According to r²SCAN, La2RhRuO8 [P-1] has a nearest-neighbour bond length d(Rh–O) of 1.91 Å, a nearest-neighbour bond length d(Ru–O) of 1.92 Å and a nearest-neighbour bond length d(La–O) of 2.34 Å.
At the r²SCAN level, Y4MgPd5 [P4/mmm] shows a nearest-neighbour bond length d(Mg–Pd) of 2.85 Å and a nearest-neighbour bond length d(Y–Pd) of 3.00 Å.